Computed values

PBEsol gives CuBS2 (space group I-42d, tetragonal) (under uniaxial strain of +3% in the [001] direction) an energy relative to the unstrained cell of 4.486 meV/atom and a uniaxial stress, positive in tension of 3.629 GPa.
AM05 gives In3GaP2As2 (space group Amm2, orthorhombic) (strained +3.38% in shear between [100] and [010]) an energy relative to the unstrained cell of 1.953 meV/atom and a shear stress of 0.723 GPa.
r2SCAN predicts that Hg2MgZn3S6 (space group Cm, monoclinic) (strained +4.5% in shear between [001] and [010]) has an energy relative to the unstrained cell of 3.082 meV/atom and a shear stress of 0.995 GPa.
MACE-MPA-0+D3(BJ) (machine-learned potential) gives ordered Hf0.5Zr0.5S2 (space group P-3m1, trigonal) (+2.25% biaxial (0001) strain at constant perpendicular cell length) an energy relative to the unstrained cell of 12.27 meV/atom and a mean in-plane stress, positive in tension of 3.745 GPa.
rVV10 predicts that Hf2SnSe6 (space group P-3m1, trigonal) ((0001)-plane biaxial strain: +1%) has an energy relative to the unstrained cell of 1.994 meV/atom and a mean in-plane stress, positive in tension of 1.193 GPa.
LDA predicts that MgZnO2 (space group R3m) (-2% biaxial strain in the (0001) plane) has an energy relative to the unstrained cell of 8.648 meV/atom and a mean in-plane stress, positive in tension of -5.545 GPa.
rVV10 gives Ca2PF (space group Pmmn, orthorhombic) (+3% biaxial (001) strain at constant perpendicular cell length) an energy relative to the unstrained cell of 15.15 meV/atom and a mean in-plane stress, positive in tension of 3.685 GPa.
PBEsol gives baddeleyite-type titanium dioxide (space group P2_1/c, monoclinic) ((001)-plane biaxial strain: -1.5%) an energy relative to the unstrained cell of 5.898 meV/atom and a mean in-plane stress, positive in tension of -6.743 GPa.